* dissociation of surface-bound cyclo[CH(SiCl)CHCHCHCH] into cyclo[CH(Si)CHCHCHCH]* and Cl* on Mo3Si(110) terminated by Si: rev-vdW-DF2 Cl–Si distance in the transition state, breaking bond 2.37 Å, abs(ν_imag) at the TS, rigid slab 20 cm^-1, q_Bader(ads) at the TS -0.39 e, E_ZPE(TS) − E_ZPE(IS) 0.03 eV
* Cl atom transfer from adsorbed SiCl3I to the Si-terminated (112) surface of tetragonal WSi2, leaving SiCl2I*: rev-vdW-DF2 Cl–Si distance in the transition state, breaking bond 2.31 Å, abs(ν_imag) at the TS, rigid slab 85 cm^-1, q_Bader(ads) at the TS -0.49 e, E_ZPE(TS) − E_ZPE(IS) -0.05 eV
* SiClI2* → SiI2* + Cl* on the Si-terminated (10-11) surface of hexagonal MoSi2: rev-vdW-DF2 (remark: the surface itself rearranges) Cl–Si distance in the transition state, breaking bond 2.77 Å, abs(ν_imag) at the TS, rigid slab 103 cm^-1, q_Bader(ads) at the TS -0.62 e, E_ZPE(TS) − E_ZPE(IS) -0.02 eV
* dissociation of adsorbed SiBrCl into SiBr* and Cl* on Si-terminated NbSi2(10-12): rev-vdW-DF2 Cl–Si distance in the transition state, breaking bond 2.49 Å, abs(ν_imag) at the TS, rigid slab 111 cm^-1, q_Bader(ads) at the TS -0.50 e, E_ZPE(TS) − E_ZPE(IS) -0.01 eV